formula	symmetry	functional	volume [Å³/atom]
CuSbY2	Amm2	r2SCAN meta-GGA	24.6